Computed values

* A-La<sub>2</sub>O<sub>3</sub>, uniaxial strain ∥ [1-100]: +1.5%: MACE-MPA-0 (machine-learned potential) lowest optical phonon at the zone centre (negative if imaginary) 89.74 cm⁻¹
* CN<sub>4</sub>Zr<sub>5</sub> [R-3m, no. 166]: PET-OMat-S (machine-learned potential) lowest optical phonon at the zone centre (negative if imaginary) 97.96 cm⁻¹
* ordered Sn<sub>0.2</sub>Si<sub>0.8</sub>C [P3m1, no. 156]: DFT (PBEsol) lowest optical phonon at the zone centre (negative if imaginary) 100.6 cm⁻¹, mean electronic relative permittivity 7.658
* F<sub>6</sub>PtZn [R-3, no. 148]: DFT (PBE) lowest optical phonon at the zone centre (negative if imaginary) 122.4 cm⁻¹, mean electronic relative permittivity 3.214, long-wavelength refractive index (mean over directions) 1.793
* Cu2BiSbO4 [P21/m]: SevenNet-0+D3(BJ) (machine-learned potential) lowest optical phonon at the zone centre (negative if imaginary) -33.72 cm⁻¹
* C15 Cu<sub>2</sub>Mg, at a pressure of 5 GPa: SevenNet-l3i5 (machine-learned potential) lowest optical phonon at the zone centre (negative if imaginary) 83.78 cm⁻¹
* hexagonal TeZn [P6<sub>3</sub>mc, no. 186], +0.8% (0001) biaxial strain: DFT (PBE) lowest optical phonon at the zone centre (negative if imaginary) 39.33 cm⁻¹
* Ni4PdCuSn2 [R-3m]: MACE-MPA-0 (machine-learned potential) lowest optical phonon at the zone centre (negative if imaginary) 72.19 cm⁻¹
* ordered Ga<sub>0.5</sub>Al<sub>0.5</sub>P [P3m1, no. 156]: DFT (LDA) lowest optical phonon at the zone centre (negative if imaginary) 88.52 cm⁻¹
* Al<sub>2</sub>BrCl<sub>2</sub>P [P2/m, no. 10]: PBE+D3(BJ) lowest optical phonon at the zone centre (negative if imaginary) 16.58 cm⁻¹, mean electronic relative permittivity 3.857
* HfO<sub>8</sub>Si<sub>2</sub>Sn [I-4m2, no. 119], -1.2% (001) biaxial strain: DFT (PBE) lowest optical phonon at the zone centre (negative if imaginary) 131.9 cm⁻¹
* La2MnTiO6 [Fm-3m]: MACE-MPA-0 (machine-learned potential) lowest optical phonon at the zone centre (negative if imaginary) -248.4 cm⁻¹
* Li<sub>8</sub>O<sub>6</sub>Rh [P6<sub>3</sub>cm, no. 185]: MACE-MPA-0 (machine-learned potential) lowest optical phonon at the zone centre (negative if imaginary) 92.48 cm⁻¹
* As<sub>2</sub>CCa<sub>2</sub>Sc<sub>2</sub> [P-6m2, no. 187]: DFT (PBEsol) lowest optical phonon at the zone centre (negative if imaginary) 77.15 cm⁻¹
* LuGaO3 [P3m1], -3.6% biaxial strain in the (0001) plane: DFT (PBEsol) lowest optical phonon at the zone centre (negative if imaginary) 79.13 cm⁻¹, mean electronic relative permittivity 4.271, long-wavelength refractive index (mean over directions) 2.067
* MoSi<sub>6</sub>W<sub>2</sub> [C222, no. 21], -1% (010) biaxial strain: PET-OMAD-S (machine-learned potential) lowest optical phonon at the zone centre (negative if imaginary) 147.7 cm⁻¹
* wurtzite GaN [P63mc], +1.5% biaxial strain in the (0001) plane, other dimensions held: DFT (PBE) lowest optical phonon at the zone centre (negative if imaginary) 137.3 cm⁻¹, mean electronic relative permittivity 6.213, long-wavelength refractive index (mean over directions) 2.493; vs observed: unstrained GaN (wurtzite, P63mc): electronic permittivity = 5.35 (high-frequency), refractive index = 2.3 (300 K)
* MnO<sub>6</sub>Sr<sub>2</sub>V [P4/mmm, no. 123]: SevenNet-l3i5 (machine-learned potential) lowest optical phonon at the zone centre (negative if imaginary) -296.6 cm⁻¹
* Si2GeSn [P-4m2], -2% uniaxial strain along [001]: DFT (r2SCAN) lowest optical phonon at the zone centre (negative if imaginary) 82.08 cm⁻¹
* willemite-II N<sub>4</sub>Si<sub>3</sub>, at a pressure of 16 GPa: DFT (r2SCAN) lowest optical phonon at the zone centre (negative if imaginary) 288.1 cm⁻¹
* rhombohedral Sb [R-3m]: DFT (PBE) lowest optical phonon at the zone centre (negative if imaginary) 102.7 cm⁻¹
* β-GaSe [P63/mmc], -0.75% biaxial strain in the (0001) plane: PBE+D3(BJ) lowest optical phonon at the zone centre (negative if imaginary) 18.88 cm⁻¹
* ordered Hf<sub>0.5</sub>Zr<sub>0.5</sub>SiO<sub>4</sub> [I-4m2, no. 119], +3% (001) biaxial strain: DFT (LDA) lowest optical phonon at the zone centre (negative if imaginary) 158.1 cm⁻¹
* thorutite (O<sub>6</sub>ThTi<sub>2</sub>): DFT (r2SCAN) lowest optical phonon at the zone centre (negative if imaginary) 113.5 cm⁻¹, mean electronic relative permittivity 5.051, long-wavelength refractive index (mean over directions) 2.248
* Mg<sub>2</sub>O<sub>3</sub>Zn [P-3m1, no. 164]: DFT (LDA) lowest optical phonon at the zone centre (negative if imaginary) 148.5 cm⁻¹
* PdPtSi [P-62m, no. 189], -1.5% (0001) biaxial strain, out-of-plane dimension fixed: DFT (PBE) lowest optical phonon at the zone centre (negative if imaginary) 57.40 cm⁻¹
* Co<sub>6</sub>CrFeSi<sub>8</sub> [R3, no. 146]: SevenNet-l3i5 (machine-learned potential) lowest optical phonon at the zone centre (negative if imaginary) 131.4 cm⁻¹
* tetragonal OPd [P4<sub>2</sub>/mmc, no. 131]: PET-OMat-S (machine-learned potential) lowest optical phonon at the zone centre (negative if imaginary) 159.4 cm⁻¹
* ordered Ca<sub>3</sub>Sn<sub>0.5</sub>Ge<sub>0.5</sub>O [P4/mmm, no. 123]: DFT (PBEsol) lowest optical phonon at the zone centre (negative if imaginary) 53.35 cm⁻¹
* MnP-type NiSi [Pnma, no. 62], uniaxial strain ∥ [001]: +2.4%: GFN1-xTB (tight binding) (remark: doubtful: it relaxed to a cell whose proportions differ from the given one's by over 8%) lowest optical phonon at the zone centre (negative if imaginary) 71.14 cm⁻¹
* AlCuTe<sub>2</sub> [R-3m, no. 166]: DFT (PBE) lowest optical phonon at the zone centre (negative if imaginary) 46.76 cm⁻¹
* NbTi3Si2Ge2 [Pmmm]: DFT (PBE) lowest optical phonon at the zone centre (negative if imaginary) 56.23 cm⁻¹